Calculated properties

Si_1 on Al(110) / r2SCAN+rVV10 / energy change on exchange with a surface atom 0.476 eV
a single Ti adatom on Rh(100) / r2SCAN+rVV10 (remark: the program warned about an electronic state) / energy change on exchange with a surface atom -0.012 eV